Relaxed structures from a DFT study of CCCHCC adsorbed on Al/Cu-terminated θ-CuAl2(101)

They can include metastable forms and reference structures, such as a clean host or a free molecule. Learned potentials proposed many of the starting structures, and made any amorphous part.

A slab (Al48C5Cu24H), relaxed in rev-vdW-DF2 with the first 30 atoms held:
78
Lattice="12.0884 0 0 -3.0221 11.6434 0 0 0 22.5" pbc="T T F"
Al 3.979 2.763 6
Al 10.023 2.763 6
Al 0.957 6.644 6
Al 7.001 6.644 6
Al -2.065 10.525 6
Al 3.979 10.525 6
Cu 0 1.254 6.348
Cu 6.044 1.254 6.348
Cu 3.022 5.135 6.348
Cu 9.066 5.135 6.348
Cu 0 9.016 6.348
Cu 6.044 9.016 6.348
Al 0.957 3.626 6.696
Al 7.001 3.626 6.696
Al 3.979 7.507 6.696
Al 10.023 7.507 6.696
Al 0.957 11.388 6.696
Al 7.001 11.388 6.696
Al 2.065 1.235 7.896
Al 8.11 1.235 7.896
Al -0.957 5.116 7.896
Al 5.088 5.116 7.896
Al 2.065 8.997 7.896
Al 8.11 8.997 7.896
Cu 3.022 3.607 8.244
Cu 9.066 3.607 8.244
Cu 0 7.488 8.244
Cu 6.044 7.488 8.244
Cu 3.022 11.369 8.244
Cu 9.066 11.369 8.244
Al 5.074 2.071 8.618
Al 11.121 2.074 8.567
Al 2.017 5.953 8.613
Al 8.091 5.979 8.577
Al -0.961 9.857 8.575
Al 5.081 9.867 8.592
Al 6.997 3.562 9.75
Al 10.012 7.47 9.745
Al 0.959 3.57 9.77
Al 3.998 7.442 9.752
Al 0.968 11.318 9.752
Al 7.017 11.338 9.8
Cu 9.053 2.014 10.111
Cu 3.015 9.802 10.128
Cu 9.074 9.825 10.119
Cu 3.004 2.039 10.154
Cu -0.065 5.926 10.21
Cu 6.049 5.916 10.153
Al 7.015 8.323 10.43
Al 1.022 0.449 10.486
Al 7.024 0.519 10.531
Al 10.051 4.337 10.474
Al 3.951 4.37 10.494
Al 0.956 8.273 10.503
Al 11.123 1.888 11.597
Al 2.022 5.917 11.647
Al 5.041 9.757 11.624
Al 5.098 1.981 11.695
Al -0.988 9.747 11.7
Al 7.895 6.121 11.816
Cu 3.086 0.398 12.031
Cu 5.978 4.277 12.014
Cu 3.064 8.192 12.015
Cu 9.077 8.282 12.001
Cu 9.064 0.408 12.138
Cu 0.081 4.258 12.1
Al 1.697 2.442 12.337
Al 8.119 3.004 12.294
C 9.192 4.709 12.3
Al 1.707 10.277 12.332
Al 4.678 6.388 12.362
Al -1.213 6.731 12.396
Al 7.66 10.204 12.378
C 10.293 4.971 13.191
C 9.515 1.805 13.415
C 10.159 2.739 13.979
C 10.773 3.996 14.098
H -0.584 4.22 14.875

A slab (Al48C5Cu24H), relaxed in rev-vdW-DF2 with the first 30 atoms held:
78
Lattice="12.0884 0 0 -3.0221 11.6434 0 0 0 22.5" pbc="T T F"
Al 3.979 2.763 6
Al 10.023 2.763 6
Al 0.957 6.644 6
Al 7.001 6.644 6
Al -2.065 10.525 6
Al 3.979 10.525 6
Cu 0 1.254 6.348
Cu 6.044 1.254 6.348
Cu 3.022 5.135 6.348
Cu 9.066 5.135 6.348
Cu 0 9.016 6.348
Cu 6.044 9.016 6.348
Al 0.957 3.626 6.696
Al 7.001 3.626 6.696
Al 3.979 7.507 6.696
Al 10.023 7.507 6.696
Al 0.957 11.388 6.696
Al 7.001 11.388 6.696
Al 2.065 1.235 7.896
Al 8.11 1.235 7.896
Al -0.957 5.116 7.896
Al 5.088 5.116 7.896
Al 2.065 8.997 7.896
Al 8.11 8.997 7.896
Cu 3.022 3.607 8.244
Cu 9.066 3.607 8.244
Cu 0 7.488 8.244
Cu 6.044 7.488 8.244
Cu 3.022 11.369 8.244
Cu 9.066 11.369 8.244
Al 5.038 2.071 8.613
Al 11.114 2.098 8.577
Al 2.061 5.976 8.575
Al 8.103 5.986 8.591
Al -0.967 9.836 8.567
Al 5.073 9.833 8.618
Al 0.946 3.589 9.745
Al 6.997 11.324 9.749
Al 7.019 3.561 9.751
Al 3.99 7.436 9.752
Al 10.039 7.456 9.8
Al 0.959 11.332 9.771
Cu 0.007 5.944 10.12
Cu 6.037 5.92 10.128
Cu 9.053 9.775 10.111
Cu 2.956 2.045 10.212
Cu 9.071 2.035 10.152
Cu 3.003 9.801 10.154
Al 10.038 4.441 10.429
Al 0.985 0.454 10.472
Al 6.973 0.488 10.494
Al 3.977 4.391 10.502
Al 1.022 8.211 10.485
Al 7.023 8.28 10.531
Al 5.044 2.035 11.645
Al 8.062 5.874 11.623
Al -0.967 9.649 11.598
Al 2.034 5.866 11.699
Al 5.098 9.743 11.695
Al 10.917 2.238 11.816
Cu 9 0.395 12.013
Cu 6.085 4.31 12.015
Cu 0.01 4.399 12.002
Cu 3.086 8.159 12.032
Cu 3.099 0.376 12.102
Cu 9.062 8.167 12.138
C 0.127 0.825 12.297
Al 4.727 6.394 12.332
Al 1.694 10.202 12.338
Al 8.118 10.766 12.293
Al 7.699 2.505 12.362
Al 1.805 2.846 12.398
Al -1.407 6.321 12.378
C 1.222 1.089 13.194
C 9.508 9.565 13.414
C -1.94 10.5 13.98
C 1.697 0.113 14.102
H 2.424 0.338 14.883

A slab (Al48C5Cu24H), relaxed in rev-vdW-DF2 with the first 30 atoms held:
78
Lattice="12.0884 0 0 -3.0221 11.6434 0 0 0 22.5" pbc="T T F"
Al 3.979 2.763 6
Al 10.023 2.763 6
Al 0.957 6.644 6
Al 7.001 6.644 6
Al -2.065 10.525 6
Al 3.979 10.525 6
Cu 0 1.254 6.348
Cu 6.044 1.254 6.348
Cu 3.022 5.135 6.348
Cu 9.066 5.135 6.348
Cu 0 9.016 6.348
Cu 6.044 9.016 6.348
Al 0.957 3.626 6.696
Al 7.001 3.626 6.696
Al 3.979 7.507 6.696
Al 10.023 7.507 6.696
Al 0.957 11.388 6.696
Al 7.001 11.388 6.696
Al 2.065 1.235 7.896
Al 8.11 1.235 7.896
Al -0.957 5.116 7.896
Al 5.088 5.116 7.896
Al 2.065 8.997 7.896
Al 8.11 8.997 7.896
Cu 3.022 3.607 8.244
Cu 9.066 3.607 8.244
Cu 0 7.488 8.244
Cu 6.044 7.488 8.244
Cu 3.022 11.369 8.244
Cu 9.066 11.369 8.244
Al 5.074 2.073 8.626
Al 11.128 2.086 8.598
Al 2.032 5.958 8.583
Al 8.094 5.96 8.597
Al 5.088 9.85 8.602
Al -0.963 9.853 8.594
Al 7.019 3.586 9.741
Al 3.977 7.445 9.734
Al 10.013 7.459 9.711
Al 0.965 3.581 9.8
Al 0.972 11.32 9.768
Al 7.025 11.34 9.804
Cu 9.049 2.031 10.119
Cu 6.03 5.926 10.137
Cu 3.008 9.804 10.146
Cu 9.059 9.807 10.13
Cu 2.982 2.026 10.162
Cu -0.029 5.933 10.165
Al 0.89 0.5 10.544
Al 7.019 0.501 10.512
Al 4.016 4.348 10.499
Al 10.053 4.37 10.518
Al 0.949 8.259 10.508
Al 7.007 8.252 10.467
Al 2.083 5.89 11.573
Al 5.045 9.72 11.632
Al 5.037 2.004 11.707
Al 8.093 5.876 11.682
Al -1.049 9.741 11.712
Al 11.008 2.037 11.77
Cu 3.035 0.39 12.035
Cu 6.046 4.342 12.035
Cu 3.039 8.191 12.029
Cu 9.037 8.18 11.989
Cu 9.101 0.353 12.112
Cu 0.102 4.315 12.108
Al 7.741 2.661 12.28
Al 4.719 6.447 12.333
Al -1.106 6.833 12.293
Al 1.64 2.43 12.389
Al 7.672 10.157 12.383
Al 1.654 10.258 12.355
C 9.299 1.906 13.349
C -0.679 5.516 13.642
C 9.846 2.601 14.275
C -1.056 4.589 14.4
C 10.512 3.486 15.067
H 10.63 3.34 16.143

A slab (Al48C5Cu24H), relaxed in rev-vdW-DF2 with the first 30 atoms held:
78
Lattice="12.0884 0 0 -3.0221 11.6434 0 0 0 22.5" pbc="T T F"
Al 3.979 2.763 6
Al 10.023 2.763 6
Al 0.957 6.644 6
Al 7.001 6.644 6
Al -2.065 10.525 6
Al 3.979 10.525 6
Cu 0 1.254 6.348
Cu 6.044 1.254 6.348
Cu 3.022 5.135 6.348
Cu 9.066 5.135 6.348
Cu 0 9.016 6.348
Cu 6.044 9.016 6.348
Al 0.957 3.626 6.696
Al 7.001 3.626 6.696
Al 3.979 7.507 6.696
Al 10.023 7.507 6.696
Al 0.957 11.388 6.696
Al 7.001 11.388 6.696
Al 2.065 1.235 7.896
Al 8.11 1.235 7.896
Al -0.957 5.116 7.896
Al 5.088 5.116 7.896
Al 2.065 8.997 7.896
Al 8.11 8.997 7.896
Cu 3.022 3.607 8.244
Cu 9.066 3.607 8.244
Cu 0 7.488 8.244
Cu 6.044 7.488 8.244
Cu 3.022 11.369 8.244
Cu 9.066 11.369 8.244
Al 5.08 2.091 8.594
Al 11.132 2.088 8.603
Al 2.062 5.968 8.598
Al 8.097 5.954 8.626
Al -0.972 9.841 8.597
Al 5.055 9.84 8.583
Al 10.042 7.468 9.741
Al 0.946 11.339 9.712
Al 6.999 11.327 9.734
Al 0.981 3.578 9.805
Al 7.016 3.558 9.768
Al 3.987 7.463 9.8
Cu 3.014 2.046 10.13
Cu 9.053 2.042 10.146
Cu -0.017 5.913 10.119
Cu 9.052 9.808 10.137
Cu 6.004 5.908 10.162
Cu 2.994 9.815 10.164
Al 0.962 0.49 10.468
Al 6.995 0.498 10.507
Al 3.912 4.383 10.544
Al 10.042 4.383 10.513
Al 7.038 8.23 10.499
Al 0.987 8.252 10.518
Al 11.09 1.96 11.633
Al 5.105 9.773 11.573
Al 4.995 1.982 11.713
Al 8.059 5.886 11.707
Al -0.972 9.758 11.682
Al 1.942 5.921 11.77
Cu 2.992 0.419 11.988
Cu 9.084 0.431 12.03
Cu 6.057 4.272 12.035
Cu 9.068 8.224 12.035
Cu 0.036 4.237 12.114
Cu 3.124 8.198 12.108
Al -1.326 6.543 12.279
Al 7.741 10.329 12.332
Al 1.929 10.732 12.291
Al 1.628 2.396 12.383
Al 7.7 2.498 12.355
Al 4.662 6.312 12.389
C 0.233 5.793 13.348
C 2.354 9.413 13.639
C 0.78 6.494 14.27
C 1.969 8.483 14.391
C 1.444 7.384 15.059
H 1.556 7.244 16.136

A slab (Al48C5Cu24H), relaxed in rev-vdW-DF2 with the first 30 atoms held:
78
Lattice="12.0884 0 0 -3.0221 11.6434 0 0 0 22.5" pbc="T T F"
Al 3.979 2.763 6
Al 10.023 2.763 6
Al 0.957 6.644 6
Al 7.001 6.644 6
Al -2.065 10.525 6
Al 3.979 10.525 6
Cu 0 1.254 6.348
Cu 6.044 1.254 6.348
Cu 3.022 5.135 6.348
Cu 9.066 5.135 6.348
Cu 0 9.016 6.348
Cu 6.044 9.016 6.348
Al 0.957 3.626 6.696
Al 7.001 3.626 6.696
Al 3.979 7.507 6.696
Al 10.023 7.507 6.696
Al 0.957 11.388 6.696
Al 7.001 11.388 6.696
Al 2.065 1.235 7.896
Al 8.11 1.235 7.896
Al -0.957 5.116 7.896
Al 5.088 5.116 7.896
Al 2.065 8.997 7.896
Al 8.11 8.997 7.896
Cu 3.022 3.607 8.244
Cu 9.066 3.607 8.244
Cu 0 7.488 8.244
Cu 6.044 7.488 8.244
Cu 3.022 11.369 8.244
Cu 9.066 11.369 8.244
Al 5.074 2.077 8.583
Al 11.123 2.076 8.614
Al 2.035 5.957 8.608
Al 8.104 5.973 8.584
Al -0.952 9.854 8.61
Al 5.076 9.851 8.587
Al 0.951 3.594 9.732
Al 7.016 3.574 9.735
Al 3.965 7.445 9.723
Al 7.018 11.313 9.749
Al 10.028 7.46 9.762
Al 0.977 11.349 9.825
Cu 2.993 2.034 10.12
Cu 9.052 2.033 10.142
Cu 6.048 5.939 10.147
Cu 3.01 9.8 10.135
Cu -0.055 5.932 10.16
Cu 9.065 9.811 10.15
Al 0.99 0.514 10.54
Al 6.976 0.49 10.498
Al 3.963 4.397 10.49
Al 7.051 8.232 10.498
Al 0.961 8.261 10.493
Al 9.87 4.432 10.597
Al 4.998 2.002 11.674
Al 11.107 2.033 11.662
Al 2.038 5.895 11.697
Al -0.984 9.762 11.666
Al 5.016 9.786 11.679
Cu 6.068 4.209 11.93
Cu 9.111 0.397 12.013
Cu -0.045 4.352 12.036
Cu 3.014 8.184 12.017
Al 7.883 5.995 12.115
Cu 9.091 8.222 12.057
Cu 3.076 0.432 12.184
Al 7.714 2.419 12.337
Al 1.763 2.776 12.259
Al 5.099 7.046 12.286
Al -1.411 6.419 12.376
Al 1.654 10.206 12.386
Al 7.741 10.297 12.352
C 3.308 2.054 13.383
C 6.207 5.767 13.406
C 5.5 4.787 13.906
C 3.983 2.919 14.028
C 4.705 3.932 14.64
H 4.623 4.074 15.723
